DFT results

RPBE//rev-vdW-DF2 predicts that the reaction RuO(tmm)* → RuO* + tmm* on Ru(10-15) (tmm: trimethylenemethane) has an activation energy (Ea) relative to the adsorbed reactant state of 0.56 eV.
RPBE//rev-vdW-DF2 gives SiH2F2* → SiH2F* + F* on Mo(111) (remark: it probably has a faster way to split) an activation energy (Ea) relative to the adsorbed reactant state of 0.17 eV and a transition-state energy relative to the gas-phase reactant of -0.69 eV.